Computed values

crystal, symmetry, theory, remark, result
Ba2ZrSnO6, Fm-3m, DFT-HSE06, -, density 6.725 g cm⁻³; mean nearest-neighbor separation 2.243 Å; lattice constant a 8.308 Å; mean separation ⟨d⟩ between tin and its 6 closest neighbors 2.067 Å; mean separation ⟨d⟩ between zirconium and its 6 closest neighbors 2.087 Å
CaPdH6, No. 166, DFT-HSE06, -, E_f -0.2 eV atom⁻¹
SrLa2Hg3, No. 123, DFT (LDA), -, DOS near E_F (about ±0.2 eV) 0.982 states/eV per atom
WMoRuNi, No. 47, SCAN, -, DOS near E_F (about ±0.2 eV) 0.535 states/eV per atom; average Fermi velocity 5.303 10⁵ m/s
K2Na2SeTe, No. 99, LAK, -, conduction-band effective mass 0.27 m₀
GaAl2BSb4, No. 160, optB86b-vdW, -, DOS near E_F (about ±0.2 eV) 0.036 states/eV per atom
CrMn2Ga, Fm-3m, DFT (LDA), doubtful: it includes the strain energy of another functional's geometry, E_f 0.5 eV atom⁻¹
Al5P2AsSb2, No. 119, revTPSS, -, calculated band-gap energy 0.8 eV